Calculated properties

| Formula | Symmetry | Theory | Result |
|---|---|---|---|
| ZrIrAl | Amm2 | r2SCAN meta-GGA | unscreened Drude ħω_p 2.84 eV; minimum unscreened ħω_p over polarizations 2.59 eV; lowest plasmon energy 16.45 eV; plasmonic figure of merit −ε′/ε″ at 633 nm 0.08; fraction of incident sunlight absorbed by an opaque specimen 41 %; luminous transmittance of a 10 nm thick film 23 % |
| CaLaPtAg | #38 | r2SCAN meta-GGA | unscreened Drude ħω_p 3.75 eV; minimum unscreened ħω_p over polarizations 3.25 eV; lowest plasmon energy 11.03 eV; plasmonic figure of merit −ε′/ε″ at 633 nm 0.14; fraction of incident sunlight absorbed by an opaque specimen 44 %; luminous transmittance of a 10 nm thick film 38 % |
| MgCu₂In | #194 | r2SCAN meta-GGA | unscreened Drude ħω_p 7.12 eV; minimum unscreened ħω_p over polarizations 5.67 eV; lowest plasmon energy 12.59 eV; plasmonic figure of merit −ε′/ε″ at 633 nm 0.36; fraction of incident sunlight absorbed by an opaque specimen 29 %; luminous transmittance of a 10 nm thick film 20 % |
| Y₃PdSi₃ | #12 | r2SCAN meta-GGA | unscreened Drude ħω_p 2.32 eV; minimum unscreened ħω_p over polarizations 2.02 eV; lowest plasmon energy 15.02 eV; fraction of incident sunlight absorbed by an opaque specimen 52 %; luminous transmittance of a 10 nm thick film 30 %; spectral width of the indefinite-permittivity range 0.00 eV |
| Ba₃Ir₂Sn₄ | #12 | r2SCAN meta-GGA | unscreened Drude ħω_p 2.42 eV; minimum unscreened ħω_p over polarizations 1.72 eV; lowest plasmon energy 11.04 eV; fraction of incident sunlight absorbed by an opaque specimen 54 %; luminous transmittance of a 10 nm thick film 34 %; spectral width of the indefinite-permittivity range 0.00 eV |
| Sr₄MgZn₂ | #166 | r2SCAN meta-GGA | unscreened Drude ħω_p 2.49 eV; lowest plasmon energy 8.91 eV; plasmonic figure of merit −ε′/ε″ at 633 nm 0.51; fraction of incident sunlight absorbed by an opaque specimen 37 %; luminous transmittance of a 10 nm thick film 46 %; spectral width of the indefinite-permittivity range 0.00 eV |
| BaCa₂Zn₃ | #123 | r2SCAN meta-GGA | unscreened Drude ħω_p 4.68 eV; minimum unscreened ħω_p over polarizations 3.70 eV; lowest plasmon energy 9.18 eV; plasmonic figure of merit −ε′/ε″ at 633 nm 0.88; fraction of incident sunlight absorbed by an opaque specimen 32 %; luminous transmittance of a 10 nm thick film 43 % |
| Ca₅AuSn₄ | #123 | r2SCAN meta-GGA | unscreened Drude ħω_p 5.53 eV; minimum unscreened ħω_p over polarizations 2.22 eV; lowest plasmon energy 12.09 eV; plasmonic figure of merit −ε′/ε″ at 633 nm 0.78; fraction of incident sunlight absorbed by an opaque specimen 34 %; luminous transmittance of a 10 nm thick film 45 % |
| Sc₂Pd₂Ge | #15 | r2SCAN meta-GGA | unscreened Drude ħω_p 2.32 eV; minimum unscreened ħω_p over polarizations 2.02 eV; lowest plasmon energy 13.76 eV; plasmonic figure of merit −ε′/ε″ at 633 nm 0.15; fraction of incident sunlight absorbed by an opaque specimen 45 %; luminous transmittance of a 10 nm thick film 30 % |
| CaAg2Sn | Fm-3m | r2SCAN meta-GGA | unscreened Drude ħω_p 4.84 eV; lowest plasmon energy 11.60 eV; plasmonic figure of merit −ε′/ε″ at 633 nm 0.01; fraction of incident sunlight absorbed by an opaque specimen 38 %; luminous transmittance of a 10 nm thick film 16 %; average interband dielectric loss factor ε″ over the 800–2500 nm band 21 |
| Ca₃Ag₃Ga₈ | #71 | r2SCAN meta-GGA | unscreened Drude ħω_p 4.21 eV; minimum unscreened ħω_p over polarizations 3.79 eV; lowest plasmon energy 12.86 eV; plasmonic figure of merit −ε′/ε″ at 633 nm 0.10; fraction of incident sunlight absorbed by an opaque specimen 39 %; luminous transmittance of a 10 nm thick film 16 % |
| RuIBr₂ | #38 | r2SCAN+rVV10 | unscreened Drude ħω_p 0.63 eV; minimum unscreened ħω_p over polarizations 0.56 eV; lowest plasmon energy 4.17 eV; transparency bandwidth above the plasmon resonance 0.00 eV; fraction of incident sunlight absorbed by an opaque specimen 73 %; luminous transmittance of a 10 nm thick film 56 % |